First-principles data

At the DFT-r2SCAN level, VCu5Au6 in #71 shows a vanadium 3d density of states at the Fermi energy per eV per vanadium atom of 1.19, a copper 3d density of states at the Fermi energy per eV per copper atom of 0.094 and a gold 5d density of states at the Fermi energy per eV per gold atom of 0.083.

According to r²SCAN+U+rVV10, Rb2KVCl6 in #12 has an opposite-spin valence band edge below the VBM of 0.92 eV and a spin splitting between the conduction band edges of 1.18 eV.

At the DFT-r2SCAN level, Sr2Au4Sn3Bi in #115 shows a CIELAB lightness of 78, a CIE 1976 a* coordinate of 0.00, a CIELAB yellow-blue coordinate b* of 4 and a C* of 4.

At the r²SCAN+rVV10 level, RbKCuBr4 in #11 shows an electron effective mass mn* (density of states) of 5.5 m_0, an electron effective density of states (Nc) at 300 K of 3.2e+20 cm^-3, an energy offset of the next same-spin conduction band of 0.00 eV, a hole eff. mass of 19 m_0, a hole DOS effective mass of 13 m_0 and a hole effective density of states (Nv) at 300 K of 1.1e+21 cm^-3.

According to r²SCAN+U shifted to the HSE06 gap, Ba4FeRe2O12 in C2/m has a static index of refraction (electronic only) of 2.45, a high-frequency relative permittivity of 5.99, a 589 nm refractive index of 2.16, a long-wavelength birefringence of 0.181, a Δn at 589 nm of 0.586 and an optical absorption edge at 1 μm⁻¹ (direct transitions only) of 1.38 eV.

At the DFT-r2SCAN level, Y2FeIr4P3 in #115 shows an Y 4d electron count per atom (filled states) of 2.2, a centroid of the occupied Y 4d PDOS (EF = 0) of -3.18 eV, a Fe 3d electron count per atom (filled states) of 6.6, a centroid of the occupied Fe 3d PDOS (EF = 0) of -3.03 eV, an Ir 5d electron count per atom (filled states) of 7.9 and a centroid of the occupied Ir 5d PDOS (EF = 0) of -3.80 eV.

According to r²SCAN+U, Ce7BBr12 in #148 has a mean Bader charge on cerium atoms of 1.60 e, a mean Bader charge on boron atoms of -2.29 e and a mean Bader charge on bromine atoms of -0.74 e.

According to DFT-r2SCAN, Li2TlLaO4 in #121 has an O NQCC (absolute value) of 5.03 MHz and a highest NQR transition frequency for O of 1.51 MHz.

At the DFT-r2SCAN level, TiAl5 in #65 shows a N(EF) of 0.66 per eV per atom.

According to DFT-r2SCAN, Ti12RhGa3 in #123 has a worst-axis resistivity scaling figure of merit ρ0 × λ of 44.0 ×10⁻¹⁶ Ω m².

At the DFT-r2SCAN level, Ca2Ni4GaAs3 in P-4m2 shows a bare Drude plasma energy of 4.51 eV, a minimum principal-axis bare plasma energy ħω_p,min of 4.14 eV, a lowest plasmon frequency of 15.93 eV, a plasmonic quality factor −ε1/ε2 at 633 nm of 0.25, an αs (opaque sample) of 42 % and a visible light transmission (VLT) through a 10 nm film of 41 %.

At the DFT-r2SCAN level, CuPdPtSe4 in #74 shows a Cu 3d electron count per atom (filled states) of 9.7, a centroid of the occupied Cu 3d PDOS (EF = 0) of -2.77 eV, a Pd 4d electron count per atom (filled states) of 8.8, a centroid of the occupied Pd 4d PDOS (EF = 0) of -3.89 eV, a Pt 5d electron count per atom (filled states) of 8.5 and a centroid of the occupied Pt 5d PDOS (EF = 0) of -4.48 eV.

At the DFT-r2SCAN level, Pd8Bi2P in Immm shows a shear modulus of 26.7 GPa, a Young modulus of 75.2 GPa, a ν of 0.41, a density of 11.6 g cm⁻³, an inverse volume compressibility of 134 GPa and a universal elastic anisotropy index of 0.64.

At the r²SCAN+rVV10 level, Sb-121 Mossbauer data on MnSb2F12 in #2 shows an antimony isomer shift referenced to InSb of 9.64 mm/s, a Sb quadrupole coupling constant of -2.49 mm/s, an antimony electric field gradient (Vzz) of 5.68 ×10²¹ V/m² and an electric field gradient asymmetry η at the antimony nucleus of 0.24.

According to r²SCAN+rVV10, Cs3CaSn2Br9 in #164 has a VB1–VB2 splitting of 1.76 eV.

At the DFT-r2SCAN level, Hf2V3P2 in #12 shows a heat of formation of -0.9 eV per atom.